compound  system  theory  remark  standard Gibbs energy change at 25 °C [kJ/mol]
aqueous conversion of [Ce(C2H3O2)2(H2O)6]²⁺ (bicapped square antiprismatic, singlet, ligand bound by 4 carboxyl O) to [Ce(C2H3O2)2(H2O)5]²⁺ (capped square antiprismatic, singlet, ligand bound by 4 carboxyl O)  balanced by liquid water; ligand, in any protonation state: acetate  PBE0-D3(BJ)/SMD//B3LYP-D4 with no outer waters  not checked against measurements  -13.1
aqueous conversion of [Au(C2H4NO2)2]⁺ (square planar, singlet, ligand bound by 2 amine N and 2 carboxyl O) to [Au(C2H4NO2)(C2H5NO2)(OH)]⁺ (square planar, singlet, ligand bound by 2 amine N and 1 carboxyl O, protonated at carboxyl O)  balanced by liquid water; ligand, in any protonation state: glycinate  PBE0-D3(BJ)/SMD//B3LYP-D4 with no outer waters  not checked against measurements  28.9
aqueous conversion of [Mg(SO4)(OH)(H2O)4]⁻ (octahedral, singlet, ligand bound by 1 sulfuryl O) to [Mg(SO4)(OH)(H2O)3]⁻ (trigonal bipyramidal, singlet, ligand bound by 1 sulfuryl O)  balanced by liquid water; ligand, in any protonation state: sulfate  ωB97M-V/SMD//B3LYP-D4 with no outer waters  not checked against measurements  -3.4
aqueous conversion of [Mn(NO3)2(H2O)4] (pentagonal bipyramidal, sextet, ligand bound by 3 O) to [Mn(NO3)2(H2O)3] (pentagonal bipyramidal, sextet, ligand bound by 4 O)  balanced by liquid water; ligand, in any protonation state: nitrate  ωB97M-V/SMD//B3LYP-D4 with no outer waters  not checked against measurements  -3.5
aqueous conversion of [NiF4(H2O)2]⁻ (octahedral, doublet) to [NiF4(H2O)]⁻ (square pyramidal, doublet)  mass-balanced with liquid-phase water  PBE0-D3(BJ)/SMD//B3LYP-D4 with no outer waters  not checked against measurements  7.8
aqueous conversion of [Y(C4H3O6)(H2O)6] (capped square antiprismatic, singlet, ligand bound by 1 alcohol O and 2 carboxyl O, protonated at alcohol O) to [Y(C4H3O6)(H2O)4] (capped trigonal prismatic, singlet, ligand bound by 1 alcohol O and 2 carboxyl O, protonated at alcohol O)  balanced by liquid water; ligand, in any protonation state: L-tartrate  LC-ωPBE-D3(BJ)/SMD//B3LYP-D4 with no outer waters  not checked against measurements  -22.4
aqueous conversion of [TiCl5(H2O)]²⁻ (octahedral, doublet) to [TiCl5]²⁻ (trigonal bipyramidal, doublet)  mass-balanced with liquid-phase water  LC-ωPBE-D3(BJ)/SMD//B3LYP-D4 with no outer waters  not checked against measurements  11.0
aqueous conversion of [Ba(C6H5O7)(OH)(H2O)6]²⁻ (distorted bicapped square antiprismatic, singlet, ligand bound by 1 alcohol OH and 2 carboxyl O, protonated at coordinated alcohol O) to [Ba(C6H5O7)(OH)(H2O)5]²⁻ (dodecahedral, singlet, ligand bound by 2 carboxyl O, protonated at alcohol O)  balanced by liquid water; ligand, in any protonation state: citrate  ωB97M-V/SMD//B3LYP-D4 with no outer waters  not checked against measurements  4.7
aqueous conversion of [CrF3(H2O)2]⁻ (square pyramidal, quintet) to [CrF3(H2O)]⁻ (square planar, quintet)  mass-balanced with liquid-phase water  r2SCAN-D4/SMD//B3LYP-D4 with no outer waters  not checked against measurements  -7.0
aqueous conversion of [Hf(C2O4)2(OH)(H2O)2]⁻ (pentagonal bipyramidal, singlet, ligand bound by 4 carboxyl O) to [Hf(C2O4)2(OH)(H2O)3]⁻ (dodecahedral, singlet, ligand bound by 4 carboxyl O)  balanced by liquid water; ligand, in any protonation state: oxalate  PBE0-D3(BJ)/SMD//B3LYP-D4 with no outer waters  not checked against measurements  30.7
aqueous conversion of [Zn(H2PO4)3(H2O)3]⁻ (octahedral, singlet, ligand bound by 2 phosphoryl O and 1 phosphoryl OH, protonated at coordinated phosphoryl O and phosphoryl O ×5) to [Zn(H2PO4)3(H2O)2]⁻ (trigonal bipyramidal, singlet, ligand bound by 3 phosphoryl O, protonated at phosphoryl O ×6)  balanced by liquid water; ligand, in any protonation state: phosphate  PBE0-D3(BJ)/SMD//B3LYP-D4 with no outer waters  not checked against measurements  1.5
aqueous conversion of [Ce(C2HO4)(H2O)8]³⁺ (capped square antiprismatic, singlet, ligand bound by 1 carboxyl O, protonated at carboxyl O) to [Ce(C2HO4)(H2O)7]³⁺ (capped square antiprismatic, singlet, ligand bound by 2 carboxyl O, protonated at carboxyl O)  balanced by liquid water; ligand, in any protonation state: oxalate  r2SCAN-D4/SMD//B3LYP-D4 with no outer waters  not checked against measurements  -18.9